Calculated properties

BEEF-vdW on rev-vdW-DF2 geometries run on Si(111), with one OH on each top Si atom, ordered monolayer of the aminosilane C14H16F17NSi (O-H* + R-SiMe2(NMe2) → O-SiMe2R* + HNMe2, R = 1H,1H,2H,2H-perfluorodecyl), 2.23 × 10¹⁴ molecules/cm², 2 per cell (remark: this kind of calculation missed its lab check; such changes were mostly too negative) finished: surface-dipole contribution to the work function change on coating (vacuum-level step, no band bending) = 0.47 eV
hybrid DFT (HSE06) run on 4H-silicon carbide (P63mc, #186), complex of substitutional Ti on the Si site and substitutional Be on the Si site, 4H polytype, charge -1, spin 1/2, on the hexagonal site of Si and the quasi-cubic site of Si, about C1 symmetry, nucleus: Ti with 4 C at 1.95 to 2.06 Å, part of the defect, 4.42 Å from the atom with the most spin (remark: transition-metal guests' couplings missed their lab check) finished: A_iso(⁴⁷Ti) = -0.11 MHz, ⁴⁷Ti anisotropic hyperfine coupling b (A∥ = a + 2b) = -0.52 MHz